DFT results

Q: What does PBEsol give for the band of the antisymmetric C-H stretch of CH3 bonded to Si (4 modes per cell) at the reacting site after the step O-H* + SiMe3(NEt2) → O-SiMe2(NEt2)* + CH4 on amorphous SiO2 surface carrying 4.1 × 10¹⁴ OH/cm² (in-plane cell area of 1.5 nm²) (remark: such values missed their lab check in r2SCAN+rVV10; one small patch, and a learned potential made the glass; the product may have lower forms)?
A: The harmonic freq. (intensity-weighted avg.) is 3043 cm-1.